First-principles data

- Ba$_2$CaSiO$_5$ (P$\bar{4}$2m, #111): PBEsol formation enthalpy -2.89 eV/atom
- L12 NiAu$_3$: PBEsol λ 0.125, electron mean free path λ (300 K) 23.23 nm
- Mo$_3$S$_3$Se$_2$Te (P3m1, #156): r²SCAN+rVV10 (remark: without LO-TO splitting) maximum zone-center phonon frequency (no LO-TO splitting) 390 cm^-1
- ScSb2 (I4/mcm): MACE-MPA-0 (machine-learned potential) incompressibility 71 GPa